SrCdMn2Cl8 (space group P2/m)
functional: r²SCAN+U+rVV10
Cd 4d orbital occupancy per atom: 10
occupied Cd 4d band center relative to the valence band maximum: -7.20 eV
Mn 3d orbital occupancy per atom: 5.2
occupied Mn 3d band center relative to the valence band maximum: -2.70 eV
Cl 3p orbital occupancy per atom: 5.7
occupied Cl 3p band center relative to the valence band maximum: -2.06 eV

K5TeO6 (space group C2/m)
functional: DFT-r2SCAN
mean atoms-in-molecules (AIM) charge on K: 0.83 e
mean atoms-in-molecules (AIM) charge on Te: 3.36 e
mean atoms-in-molecules (AIM) charge on O: -1.25 e

Au5Ca4Sr (space group P4/mmm)
functional: DFT-r2SCAN
ε2^inter(3 eV): 7.5
ε2^inter(5 eV): 5.4

Al3AgSc2 (space group P-6m2)
functional: DFT-r2SCAN
mean atomic volume: 18 Å³ per atom

Cr3Ti2Si (space group P6_3/mmc)
functional: DFT-r2SCAN
mean atomic volume: 13 Å³ per atom

Al2LaBa3O8 (space group P2/c)
functional: r²SCAN shifted to the HSE06 gap
refractive index for 589 nm light polarised parallel to the b-axis: 1.84
n (λ = 589 nm, E at 9° to a): 1.91
RI at 589 nm (close to the ab-plane normal): 2.39

Co12Gd2P7 (space group P-6)
functional: DFT-r2SCAN
minimum cobalt–phosphorus bond distance d_min: 2.11 Å
minimum gadolinium–phosphorus bond distance d_min: 2.82 Å

Sn7CuZr10 (space group P-31m)
functional: DFT-r2SCAN
mean atoms-in-molecules (AIM) charge on Zr: 1.14 e
mean atoms-in-molecules (AIM) charge on Cu: -1.06 e
mean atoms-in-molecules (AIM) charge on Sn: -1.48 e

Cu5Zn7 (space group C2/m)
functional: DFT-r2SCAN
Cu 3d partial density of states at the Fermi level per eV per Cu atom: 0.076
Zn 3d partial density of states at the Fermi level per eV per Zn atom: 0.007

Sr2NiH6 (space group Cmce)
functional: DFT-HSE06
computed VBM–CBM gap: 2.3 eV

L12 Pt3Zn (space group Pm-3m)
functional: DFT-r2SCAN
free-carrier plasma energy without interband screening: 6.59 eV
−ε′/ε″ (633 nm): 0.21
solar energy absorption of an opaque layer: 31 %
T_lum (film thickness 10 nm): 15 %
average imaginary part of the interband relative permittivity (800–2500 nm): 34

InZn2PN4 (space group Pmn2_1)
functional: DFT-r2SCAN
m*_DOS (electrons): 0.27 m_0
effective DOS Nc (T = 300 K): 3.5e+18 cm⁻³
energy distance from the lowest conduction band to the next: 1.74 eV
hole effective mass mp*: 1.2 m_0
m*_DOS,h: 2.1 m_0
effective density of states at the valence band edge at 300 K: 7.6e+19 cm⁻³

Mo2V (space group Cmcm)
functional: DFT-r2SCAN
principal component of the electric field gradient at the vanadium site: 0.12 ×10²¹ V/m²
electric field gradient asymmetry η at the vanadium nucleus: 0.44
modulus of the vanadium nuclear quadrupole coupling e²Qq/h: 0.157 MHz
maximum vanadium nuclear quadrupole resonance (NQR) frequency: 0.033 MHz

ZnAu6Ge (space group I4/mmm)
functional: DFT-r2SCAN
modulus of the germanium nuclear quadrupole coupling e²Qq/h: 19.1 MHz
maximum germanium nuclear quadrupole resonance (NQR) frequency: 3.18 MHz

TiU3K4O12 (space group I4/mmm)
functional: r²SCAN+U
computed VBM–CBM gap: 1.4 eV

SrV2O6 (space group P-31m)
functional: DFT-HSE06
computed VBM–CBM gap: 3.0 eV

AgIn2Po3I (space group Cm)
functional: r²SCAN+rVV10
splitting of the top two valence bands: 0.14 eV

GdCd3 (space group P63/mmc)
functional: DFT-r2SCAN
mean atoms-in-molecules (AIM) charge on Gd: 1.39 e
mean atoms-in-molecules (AIM) charge on Cd: -0.46 e

TlNa2K3Cl6 (space group C2/m)
functional: r²SCAN+rVV10
minimum sodium–chlorine bond distance d_min: 2.82 Å
minimum potassium–chlorine bond distance d_min: 2.99 Å
minimum thallium–chlorine bond distance d_min: 3.10 Å

K2Ce(PO4)2 (space group P21/c)
functional: r²SCAN shifted to the HSE06 gap
na(589 nm): 1.88
refractive index for 589 nm light polarised parallel to the b-axis: 1.95
refractive index at 589 nm normal to the ab plane: 1.96

Ag2PtSc (space group I4/mmm)
functional: DFT-r2SCAN
modulus of rigidity (G): 43.2 GPa
Young's modulus of elasticity: 117 GPa
Poisson ratio: 0.35
crystallographic density Dx: 11.1 g/cm^3
bulk modulus: 130 GPa
Ranganathan–Ostoja-Starzewski anisotropy index: 0.68

Zn4Au3PtSr2 (space group P-4m2)
functional: DFT-r2SCAN
mean atomic volume: 21 Å³ per atom

Hf5S8 (space group C2/m)
functional: DFT-r2SCAN
intensity reflection coefficient at 450 nm: 23 %
intensity reflection coefficient at 550 nm: 14 %
intensity reflection coefficient at 633 nm: 27 %
intensity reflection coefficient at 650 nm: 30 %

Al11Re4 (space group P-1)
functional: DFT-r2SCAN
bulk modulus K: 161 GPa

Zn2Pt5Ni (space group Pbam)
functional: DFT-r2SCAN
minimum nickel–platinum bond distance d_min: 2.62 Å
minimum platinum–zinc bond distance d_min: 2.65 Å

Ba3Ag4Sn8 (space group C2/m), 119Sn Mössbauer spectrum
functional: DFT-r2SCAN
site-averaged isomer shift δIS (CaSnO3 or SnO2 reference): 2.22 mm/s

Ga3RhNi2Ti3 (space group P-62m)
functional: DFT-r2SCAN
intensity reflection coefficient at 450 nm: 52 %
intensity reflection coefficient at 550 nm: 56 %
intensity reflection coefficient at 633 nm: 56 %
intensity reflection coefficient at 650 nm: 56 %

GeTa3(PO4)6 (space group R3)
functional: DFT-r2SCAN
elastic constant C11: 148 GPa
elastic constant C12: 19.8 GPa
elastic constant C13: 51.8 GPa
elastic constant C33: 74.5 GPa
elastic constant C44: 62.3 GPa
elastic constant C14: -10.5 GPa

La4IrAg (space group F-43m)
functional: DFT-r2SCAN
modulus of rigidity (G): 6.0 GPa
Young's modulus of elasticity: 17.2 GPa
Poisson ratio: 0.44
crystallographic density Dx: 7.98 g/cm^3
bulk modulus: 51.2 GPa
Ranganathan–Ostoja-Starzewski anisotropy index: 9.7

SnIn2ZnF6 (space group R-3)
functional: DFT-r2SCAN
elastic constant C15: 2.8 GPa

ZrPa3Li4Se8 (space group R-3m)
functional: DFT-r2SCAN
abs(m_spin) on Pa (SOC): 1.20 Bohr magnetons
abs(m_spin) on Zr (SOC): 0.69 Bohr magnetons

Ti2MoRu (space group P4/mmm)
functional: DFT-r2SCAN
Ti 3d orbital occupancy per atom: 2.8
band center ε_3d − EF of occupied Ti states: -1.85 eV
Mo 4d orbital occupancy per atom: 5.5
band center ε_4d − EF of occupied Mo states: -1.80 eV
Ru 4d orbital occupancy per atom: 7.4
band center ε_4d − EF of occupied Ru states: -2.59 eV